Relaxed structures from a DFT study of the reaction O-H* + MgCp2 → O-Mg(C5H5)* + CpH (first ligand exchange) on hydroxylated monoclinic HfO2(-111), with 2.3 terminal OH, 2.3 bridging OH and 2.3 H2O per nm²

They can include metastable forms and reference structures, such as a clean host or a free molecule. Learned potentials proposed many of the starting structures, and made any amorphous part.

A slab (C5H28Hf36MgO84), relaxed in r2SCAN+rVV10 with the first 54 atoms held:
154
Lattice="11.8704 0 0 -4.9449 11.0328 0 0 0 30" pbc="T T F"
H 5.781 0.335 6.001
H 0.175 4.016 6.002
H 6.436 7.677 6
H 2.74 1.61 6.149
H 3.403 8.965 6.148
O 3.085 2.509 6.249
H 2.27 3.106 6.204
H 9.008 5.277 6.155
H 8.532 6.772 6.204
O 3.746 9.864 6.249
H 2.931 10.46 6.204
O -2.521 6.178 6.25
O 6.57 0.337 6.549
O 7.226 7.679 6.548
O 0.965 4.016 6.55
H 7.351 2.435 6.778
H 1.745 6.111 6.779
H -3.86 9.795 6.774
O 7.866 3.129 7.224
O 2.26 6.805 7.224
O -3.345 10.486 7.223
O 10.631 0.476 7.784
O 5.025 4.154 7.785
O -0.58 7.831 7.784
O 4.208 0.469 7.934
O -1.397 4.146 7.936
O 4.867 7.824 7.936
Hf 9.511 2.274 8.338
Hf 3.906 5.952 8.338
Hf -1.699 9.63 8.337
Hf 3.778 2.548 8.42
Hf -1.828 6.225 8.42
Hf 4.438 9.903 8.42
O 8.237 0.675 8.486
O 2.632 4.353 8.487
O -2.974 8.031 8.483
Hf 6.253 0.118 8.598
O 1.75 1.951 8.561
Hf 0.649 3.796 8.598
O 8.016 5.628 8.565
Hf 6.913 7.473 8.598
O 2.41 9.307 8.561
Hf 0.501 0.396 8.899
Hf 6.766 4.074 8.9
Hf 1.161 7.751 8.899
O 5.815 2.093 9.198
O 0.21 5.771 9.199
O 6.476 9.449 9.198
O -0.583 2.231 9.48
O 5.682 5.909 9.48
O 0.077 9.586 9.479
O 8.479 3.11 9.806
O 2.873 6.789 9.806
O -2.731 10.466 9.805
O 3.74 2.86 10.46
O -1.855 6.542 10.462
O 4.402 10.211 10.458
O 6.622 0.162 10.835
O 1.018 3.856 10.839
O 7.285 7.517 10.844
O 0.202 0.298 11.021
O 6.468 3.971 11.022
O 0.868 7.644 11.028
Hf 5.461 1.997 11.357
Hf -0.145 5.674 11.373
Hf 6.124 9.35 11.356
O 4.205 0.415 11.586
Hf -0.268 2.31 11.62
O -1.411 4.089 11.552
Hf 6.002 5.974 11.614
O 4.861 7.771 11.596
Hf 0.4 9.648 11.616
O 9.656 1.685 11.845
Hf 8.513 3.486 11.811
O 4.038 5.366 11.821
Hf 2.901 7.162 11.816
O -1.553 9.035 11.839
Hf -2.7 10.85 11.799
Hf 8.391 0.101 12.039
Hf 2.784 3.788 12.044
Hf -2.801 7.445 12.047
O 1.761 1.823 12.372
O 8.039 5.481 12.389
O 2.438 9.16 12.397
O 7.232 1.937 12.57
O 1.62 5.614 12.615
O -3.972 9.301 12.56
O 4.502 2.917 12.941
O 5.17 10.274 12.937
O -1.096 6.526 12.975
O -0.205 2.791 13.628
O 6.023 6.335 13.619
O 0.437 10.035 13.617
O 8.851 3.539 13.944
O -2.38 10.938 13.911
O 3.236 7.236 13.957
O 8.043 0.001 14.19
O 2.435 3.696 14.212
O -3.179 7.373 14.186
Hf 1.504 1.72 14.499
Hf 7.758 5.386 14.508
Hf 2.138 9.064 14.53
O 0.233 0.141 14.839
Hf 7.607 1.976 14.795
O 6.512 3.828 14.843
Hf 2.025 5.664 14.845
O 0.881 7.497 14.805
Hf -3.617 9.347 14.758
O 5.63 1.429 14.912
O 6.271 8.771 14.876
Hf 4.488 3.232 14.972
Hf -1.152 6.982 15.043
Hf 5.143 10.588 14.962
Hf 5.01 7.194 15.087
Hf -0.608 10.885 15.074
Hf -1.279 3.488 15.154
O 0.072 5.095 15.344
O -1.587 9.042 15.404
O 9.646 1.617 15.458
O 4.065 5.296 15.453
O 3.239 1.627 15.619
O -2.381 5.319 15.579
O 3.885 8.998 15.657
O 0.41 2.506 16.129
O 6.66 6.343 16.194
O 1.032 10.02 16.188
H 7.189 7.048 16.61
H 1.544 10.715 16.635
H 0.152 1.812 16.746
O -3.926 9.054 16.818
O 7.29 1.761 16.852
O 1.96 5.772 16.961
O -0.751 7.092 17.105
H 5.986 2.661 17.19
O 5.176 3.268 17.15
H 5.539 4.16 17.248
H 6.703 9.915 17.162
O 5.852 10.487 17.152
H -0.304 7.922 17.293
H 8.056 1.815 17.431
H 2.793 5.539 17.375
H -3.132 9.024 17.359
Mg 0.103 5.378 17.499
H 10.084 2.759 17.613
H 5.219 10.049 17.731
C -1.346 3.566 18.193
H 8.869 5.048 18.367
C -2.039 4.695 18.706
H 0.663 2.719 18.752
C -0.088 3.485 18.871
C -1.216 5.323 19.646
C -0.01 4.579 19.753
H -1.438 6.243 20.165
H 0.817 4.797 20.414

A slab (C5H28Hf36MgO84), relaxed in r2SCAN+rVV10 with the first 54 atoms held:
154
Lattice="11.8704 0 0 -4.9449 11.0328 0 0 0 30" pbc="T T F"
H 5.781 0.335 6.001
H 0.175 4.016 6.002
H 6.436 7.677 6
H 2.74 1.61 6.149
H 3.403 8.965 6.148
O 3.085 2.509 6.249
H 2.27 3.106 6.204
H 9.008 5.277 6.155
H 8.532 6.772 6.204
O 3.746 9.864 6.249
H 2.931 10.46 6.204
O -2.521 6.178 6.25
O 6.57 0.337 6.549
O 7.226 7.679 6.548
O 0.965 4.016 6.55
H 7.351 2.435 6.778
H 1.745 6.111 6.779
H -3.86 9.795 6.774
O 7.866 3.129 7.224
O 2.26 6.805 7.224
O -3.345 10.486 7.223
O 10.631 0.476 7.784
O 5.025 4.154 7.785
O -0.58 7.831 7.784
O 4.208 0.469 7.934
O -1.397 4.146 7.936
O 4.867 7.824 7.936
Hf 9.511 2.274 8.338
Hf 3.906 5.952 8.338
Hf -1.699 9.63 8.337
Hf 3.778 2.548 8.42
Hf -1.828 6.225 8.42
Hf 4.438 9.903 8.42
O 8.237 0.675 8.486
O 2.632 4.353 8.487
O -2.974 8.031 8.483
Hf 6.253 0.118 8.598
O 1.75 1.951 8.561
Hf 0.649 3.796 8.598
O 8.016 5.628 8.565
Hf 6.913 7.473 8.598
O 2.41 9.307 8.561
Hf 0.501 0.396 8.899
Hf 6.766 4.074 8.9
Hf 1.161 7.751 8.899
O 5.815 2.093 9.198
O 0.21 5.771 9.199
O 6.476 9.449 9.198
O -0.583 2.231 9.48
O 5.682 5.909 9.48
O 0.077 9.586 9.479
O 8.479 3.11 9.806
O 2.873 6.789 9.806
O -2.731 10.466 9.805
O 3.744 2.865 10.458
O -1.856 6.546 10.463
O 4.405 10.218 10.46
O 6.625 0.163 10.835
O 1.018 3.856 10.836
O 7.286 7.518 10.845
O 0.202 0.297 11.022
O 6.47 3.973 11.023
O 0.867 7.646 11.028
Hf 5.463 1.997 11.357
Hf -0.146 5.675 11.372
Hf 6.123 9.351 11.359
O -1.412 4.09 11.547
O 4.204 0.415 11.575
Hf -0.267 2.311 11.616
Hf 6.003 5.977 11.615
O 4.86 7.772 11.585
Hf 0.401 9.651 11.614
O 9.659 1.685 11.85
Hf 8.512 3.486 11.811
O 4.041 5.367 11.826
Hf 2.901 7.163 11.815
O -1.552 9.036 11.842
Hf -2.7 10.848 11.799
Hf 8.394 0.102 12.044
Hf 2.785 3.789 12.038
Hf -2.802 7.448 12.051
O 1.764 1.825 12.363
O 8.04 5.481 12.394
O 2.439 9.162 12.395
O 7.233 1.938 12.571
O 1.618 5.612 12.609
O -3.973 9.301 12.565
O 4.499 2.908 12.941
O 5.166 10.261 12.947
O -1.1 6.524 12.977
O -0.199 2.802 13.621
O 6.033 6.369 13.618
O 0.444 10.055 13.611
O 8.858 3.535 13.946
O 3.236 7.227 13.946
O -2.368 10.943 13.908
O 8.05 0.015 14.199
O 2.441 3.701 14.206
O -3.178 7.382 14.196
Hf 1.515 1.724 14.483
Hf 7.759 5.394 14.508
Hf 2.138 9.062 14.52
O 0.234 0.157 14.8
Hf 7.611 1.984 14.804
O 6.509 3.838 14.816
Hf 2.028 5.666 14.839
O 0.881 7.497 14.794
Hf -3.608 9.361 14.771
O 5.64 1.438 14.933
O 6.285 8.787 14.937
Hf 4.49 3.239 14.97
Hf -1.15 6.985 15.043
Hf 5.143 10.588 14.975
Hf -1.272 3.494 15.144
Hf 5.007 7.204 15.094
Hf -0.6 10.892 15.075
O 0.072 5.099 15.345
O 4.068 5.304 15.448
O -1.573 9.045 15.397
O 9.66 1.621 15.49
O 3.243 1.631 15.617
O -2.381 5.318 15.582
O 3.879 8.987 15.617
O 0.436 2.531 16.116
O 6.654 6.329 16.198
O 1.033 10.008 16.185
H 7.179 7.017 16.639
H 0.21 1.832 16.736
H 1.554 10.675 16.66
O -3.874 9.163 16.84
O 7.3 1.842 16.864
O 1.964 5.775 16.956
O 5.177 3.308 17.142
O -0.749 7.093 17.108
H 5.999 2.713 17.188
H 5.524 4.208 17.228
H 6.71 9.94 17.217
O 5.806 10.418 17.162
H -0.298 7.923 17.292
H 2.8 5.561 17.372
H -3.074 9.098 17.37
H 8.058 1.908 17.45
Mg 0.112 5.382 17.497
H 10.109 2.776 17.596
H 10.7 0.075 17.828
C -1.313 3.558 18.205
H 8.907 5.04 18.407
H 0.713 2.715 18.722
C -1.998 4.684 18.733
C -0.047 3.47 18.865
C -1.16 5.303 19.668
C 0.044 4.556 19.755
H -1.375 6.218 20.199
H 0.881 4.769 20.405

A slab (C5H28Hf36MgO84), relaxed in r2SCAN+rVV10 with the first 54 atoms held:
154
Lattice="11.8704 0 0 -4.9449 11.0328 0 0 0 30" pbc="T T F"
H 5.781 0.335 6.001
H 0.175 4.016 6.002
H 6.436 7.677 6
H 2.74 1.61 6.149
H 3.403 8.965 6.148
O 3.085 2.509 6.249
H 2.27 3.106 6.204
H 9.008 5.277 6.155
H 8.532 6.772 6.204
O 3.746 9.864 6.249
H 2.93 10.46 6.204
O -2.521 6.178 6.25
O 6.57 0.337 6.549
O 7.226 7.679 6.548
O 0.964 4.016 6.55
H 7.351 2.435 6.778
H 1.745 6.111 6.779
H -3.86 9.795 6.774
O 7.866 3.129 7.224
O 2.26 6.805 7.224
O -3.345 10.486 7.223
O 10.631 0.476 7.784
O 5.026 4.154 7.785
O -0.58 7.831 7.784
O 4.208 0.469 7.934
O -1.398 4.146 7.936
O 4.867 7.824 7.936
Hf 9.511 2.274 8.338
Hf 3.906 5.952 8.338
Hf -1.699 9.63 8.337
Hf 3.778 2.548 8.42
Hf -1.828 6.225 8.42
Hf 4.438 9.903 8.42
O 8.237 0.675 8.486
O 2.632 4.353 8.487
O -2.974 8.031 8.483
Hf 6.253 0.118 8.598
O 1.75 1.951 8.561
Hf 0.649 3.796 8.598
O 8.016 5.628 8.565
Hf 6.913 7.473 8.598
O 2.41 9.307 8.561
Hf 0.501 0.396 8.9
Hf 6.766 4.074 8.9
Hf 1.161 7.751 8.899
O 5.815 2.093 9.198
O 0.21 5.771 9.199
O 6.476 9.449 9.198
O -0.583 2.231 9.48
O 5.682 5.909 9.48
O 0.077 9.586 9.479
O 8.479 3.11 9.806
O 2.873 6.789 9.806
O -2.731 10.466 9.805
O 3.735 2.847 10.462
O -1.865 6.516 10.461
O 4.395 10.2 10.455
O 6.616 0.159 10.838
O 1.019 3.847 10.844
O 7.273 7.511 10.839
O 0.205 0.294 11.02
O 6.469 3.974 11.024
O 0.866 7.639 11.023
Hf -0.138 5.664 11.349
Hf 5.459 1.998 11.371
Hf 6.117 9.352 11.354
O 4.207 0.407 11.611
Hf -0.264 2.296 11.612
O -1.402 4.097 11.608
Hf 5.995 5.97 11.643
O 4.865 7.769 11.618
Hf 0.395 9.644 11.611
O 9.648 1.689 11.815
Hf 8.502 3.485 11.815
O 4.033 5.363 11.818
Hf 2.91 7.165 11.815
O -1.568 9.029 11.797
Hf -2.701 10.835 11.805
Hf 8.387 0.112 12.034
Hf -2.827 7.454 12.028
Hf 2.809 3.764 12.057
O 1.774 1.802 12.396
O 8.028 5.484 12.403
O 2.427 9.158 12.394
O 7.23 1.944 12.573
O 1.624 5.613 12.605
O -3.986 9.285 12.563
O 4.518 2.921 12.945
O -1.073 6.611 12.939
O 5.174 10.289 12.927
O -0.234 2.674 13.618
O 0.398 9.954 13.629
O 5.987 6.293 13.667
O -2.378 10.861 13.918
O 8.821 3.548 13.956
O 3.218 7.235 13.962
O 8.028 0.009 14.157
O 2.462 3.668 14.222
O -3.166 7.356 14.169
Hf 1.485 1.688 14.513
Hf 7.724 5.37 14.537
Hf 2.137 9.065 14.529
O 0.236 0.143 14.821
Hf 7.578 1.949 14.849
Hf 1.981 5.645 14.776
Hf -3.618 9.32 14.784
O 5.589 1.399 14.908
O 0.007 5.101 14.934
Hf -1.136 6.892 14.937
O 6.27 8.79 14.918
Hf 5.126 10.612 14.949
O 6.504 3.79 14.97
O 0.908 7.482 15.001
Hf 4.484 3.176 15.053
Hf -1.275 3.496 15.084
Hf -0.621 10.822 15.098
Hf 4.995 7.231 15.172
O 9.662 1.636 15.461
O 4.018 5.354 15.513
O -1.584 8.96 15.493
O 3.2 1.538 15.622
O -2.371 5.329 15.645
O 3.881 9.046 15.598
O 6.75 6.374 16.141
O 0.385 2.634 16.184
O 1.046 10.018 16.198
H 0.95 3.322 16.585
H 7.238 7.054 16.63
H 1.569 10.772 16.576
O 7.333 1.331 16.794
O 1.858 5.094 16.853
O -3.937 9.138 16.854
O 5.827 10.678 17.131
H 11.112 0.549 17.199
O 4.548 3.42 17.162
O -0.491 7.03 17.249
H -0.011 7.875 17.194
H 6.645 10.088 17.179
H 8.149 1.249 17.297
H 1.089 5.464 17.299
H -3.143 9.253 17.383
Mg 3.739 5.165 17.504
H 5.274 8.155 17.497
H 4.928 2.73 17.706
H -1.23 7.172 17.851
H 2.642 8.272 17.917
C 4.69 7.404 18.02
C 3.317 7.555 18.363
H 6.264 6.048 18.848
C 5.24 6.39 18.855
C 3.017 6.623 19.366
C 4.206 5.903 19.677
H 2.049 6.466 19.82
H 4.302 5.126 20.423

A slab (C5H28Hf36MgO84), relaxed in r2SCAN+rVV10 with the first 54 atoms held:
154
Lattice="11.8704 0 0 -4.9449 11.0328 0 0 0 30" pbc="T T F"
H 5.781 0.335 6.001
H 0.175 4.016 6.002
H 6.436 7.677 6
H 2.74 1.61 6.149
H 3.403 8.965 6.148
O 3.085 2.509 6.249
H 2.27 3.106 6.204
H 9.008 5.277 6.155
H 8.532 6.772 6.204
O 3.746 9.864 6.249
H 2.93 10.46 6.204
O -2.521 6.178 6.25
O 6.57 0.337 6.549
O 7.226 7.679 6.548
O 0.964 4.016 6.55
H 7.351 2.435 6.778
H 1.745 6.111 6.779
H -3.86 9.795 6.774
O 7.866 3.129 7.224
O 2.26 6.805 7.224
O -3.345 10.486 7.223
O 10.631 0.476 7.784
O 5.026 4.154 7.785
O -0.58 7.831 7.784
O 4.208 0.469 7.934
O -1.398 4.146 7.936
O 4.867 7.824 7.936
Hf 9.511 2.274 8.338
Hf 3.906 5.952 8.338
Hf -1.699 9.63 8.337
Hf 3.778 2.548 8.42
Hf -1.828 6.225 8.42
Hf 4.438 9.903 8.42
O 8.237 0.675 8.486
O 2.632 4.353 8.487
O -2.974 8.031 8.483
Hf 6.253 0.118 8.598
O 1.75 1.951 8.561
Hf 0.649 3.796 8.598
O 8.016 5.628 8.565
Hf 6.913 7.473 8.598
O 2.41 9.307 8.561
Hf 0.501 0.396 8.9
Hf 6.766 4.074 8.9
Hf 1.161 7.751 8.899
O 5.815 2.093 9.198
O 0.21 5.771 9.199
O 6.476 9.449 9.198
O -0.583 2.231 9.48
O 5.682 5.909 9.48
O 0.077 9.586 9.479
O 8.479 3.11 9.806
O 2.873 6.789 9.806
O -2.731 10.466 9.805
O 3.744 2.867 10.458
O -1.854 6.545 10.464
O 4.403 10.218 10.454
O 6.623 0.164 10.835
O 1.018 3.859 10.839
O 7.287 7.514 10.842
O 0.201 0.299 11.022
O 6.47 3.974 11.023
O 0.867 7.645 11.029
Hf 5.462 1.998 11.356
Hf -0.144 5.675 11.373
Hf 6.124 9.35 11.354
O -1.41 4.089 11.549
O 4.204 0.416 11.575
Hf -0.268 2.311 11.622
Hf 6.003 5.977 11.615
O 4.86 7.77 11.58
Hf 0.4 9.651 11.615
Hf 8.513 3.489 11.811
O 4.04 5.368 11.83
Hf 2.903 7.165 11.815
O -1.55 9.035 11.843
Hf -2.701 10.849 11.798
O 9.66 1.685 11.856
Hf 8.392 0.101 12.037
Hf 2.785 3.79 12.04
Hf -2.802 7.447 12.049
O 1.763 1.828 12.364
O 8.04 5.484 12.391
O 2.437 9.162 12.394
O 7.233 1.942 12.568
O 1.619 5.615 12.616
O -3.968 9.295 12.552
O 4.497 2.911 12.94
O 5.151 10.246 12.932
O -1.098 6.52 12.982
O -0.202 2.805 13.636
O 6.036 6.371 13.618
O 0.448 10.055 13.614
O 8.861 3.551 13.945
O -2.356 10.948 13.907
O 3.241 7.238 13.952
O 8.045 0.014 14.192
O 2.438 3.703 14.211
O -3.178 7.382 14.194
Hf 1.51 1.714 14.483
Hf 7.765 5.396 14.508
Hf 2.142 9.068 14.525
O 0.22 0.154 14.693
Hf 7.611 1.989 14.795
O 6.511 3.841 14.819
Hf 2.033 5.669 14.838
O 0.885 7.497 14.796
Hf -3.611 9.364 14.76
O 5.632 1.443 14.922
O 6.283 8.791 14.935
Hf 4.491 3.242 14.967
Hf -1.149 6.992 15.042
Hf 5.137 10.594 14.958
Hf 5.014 7.209 15.093
Hf -0.599 10.896 15.074
Hf -1.27 3.494 15.159
O 0.083 5.101 15.395
O 4.071 5.307 15.445
O -1.568 9.045 15.379
O 9.65 1.636 15.46
O 3.232 1.642 15.629
O -2.375 5.32 15.591
O 3.888 9 15.634
O 0.394 2.421 16.142
O 6.658 6.333 16.199
O 1.033 10.014 16.187
H 7.182 7.02 16.642
H 1.554 10.686 16.655
O 7.299 1.809 16.849
O -3.87 9.205 16.819
H 0.856 2.873 16.856
O 1.985 5.762 16.962
H 11.209 0.588 17.12
O 5.184 3.299 17.143
O -0.755 7.153 17.11
O 5.899 10.722 17.096
H 5.997 2.696 17.19
H 5.542 4.195 17.229
H 6.704 10.116 17.167
H -0.34 8.006 17.27
H -3.071 9.146 17.349
H 8.065 1.804 17.43
H 2.83 5.605 17.385
Mg 0.129 5.479 17.532
H 10.153 2.819 17.682
C -1.239 3.599 18.267
H 9.033 5.129 18.496
H 0.739 2.66 18.795
C -1.871 4.75 18.795
C 0.049 3.49 18.879
C -0.986 5.359 19.7
C 0.198 4.584 19.757
H -1.164 6.282 20.231
H 1.06 4.779 20.379
